When tetragonal TaFeBa₂O₆ (P4/mmm) (biaxial ε∥ = -3%, (001) plane) is calculated with PET-OMat-S (machine-learned potential) (remark: not the ground state), the volume per atom is 13.5 Å^3/atom.